Simulation summary

[r2SCAN on HSE06 geometries] ordered Hf0.5Zr0.5O2 in Pc, O vacancy defect paired with a substitutional La impurity at the Hf site, polar orthorhombic phase, Hf and Zr in alternate (001) planes, charge +2, spin 1/2, on the O site with 2 Hf and 1 Zr at a mean 2.11 Å, about C1 symmetry, nucleus: O with 2 Hf at 2.05 to 2.12 Å and 1 Zr at 2.16 Å, 2.68 Å from the atom with the most spin (remark: the defect's images may have set the spin's place; in a test radical the isotropic part was over 25% off the all-electron value): isotropic ¹⁷O HFCC = -9.68 MHz, ¹⁷O anisotropic HFCC A_aniso (A∥ = A_iso + 2A_aniso) = -9.80 MHz
[r2SCAN on HSE06 geometries] monoclinic HfO2, Cu at an interstitial site paired with a substitutional N impurity at the O site, charge -1, spin 1/2, on the O site with 4 Hf at a mean 2.20 Å, about C1 symmetry, nucleus: O with 4 Hf at 2.11 to 2.29 Å, 2.87 Å from the atom with the most spin (remark: this charge is never the stable one; in a test radical the isotropic part was over 25% off the all-electron value): isotropic ¹⁷O HFCC = -20.1 MHz, ¹⁷O anisotropic HFCC A_aniso (A∥ = A_iso + 2A_aniso) = -7.79 MHz
[HSE06 hybrid DFT] monoclinic ZrO2, substitutional Ta impurity at the Zr site paired with a substitutional Ca impurity at the Zr site, charge -2, spin 1/2, about C1 symmetry, nucleus: O with 1 Zr at 1.98 Å, 1 Ta at 2.00 Å and 1 Ca at 2.35 Å, 2.0 Å from the atom with the most spin: isotropic ¹⁷O HFCC = 6.35 MHz, ¹⁷O anisotropic HFCC A_aniso (A∥ = A_iso + 2A_aniso) = -2.29 MHz, net unpaired spin inside the atomic Voronoi polyhedron = 0.034 electrons, l = 0 projected spin population in the atom's PAW sphere = -0.001 electrons, Np↑ − Np↓ in the atom's PAW sphere = -0.005 electrons
[HSE06 hybrid DFT] α-Al2O3, substitutional Ru impurity at the Al site, charge 0, spin 1/2, about C3 symmetry, nucleus: O with 4 Al at 1.84 to 1.98 Å, 3.84 Å from the atom with the most spin, mean of 3 alike: isotropic ¹⁷O HFCC = -1.24 MHz, ¹⁷O anisotropic HFCC A_aniso (A∥ = A_iso + 2A_aniso) = -0.41 MHz, ¹⁷O quadrupole coupling constant = 2.29 MHz, asymmetry parameter η = 0.42, net unpaired spin inside the atomic Voronoi polyhedron = 0.001 electrons, Np↑ − Np↓ in the atom's PAW sphere = 0.001 electrons